DFT results

According to DFT (LDA), tetragonal Al₃As₂Sb (I4̄m2) (remark: doubtful) has an electron band mass of 0.35 m₀.

According to PBE+D3(BJ), an atomically thin sheet of orthorhombic In₂PBr (Pmn2₁) (thickness of 2 layers) has an electron band mass of 0.28 m₀.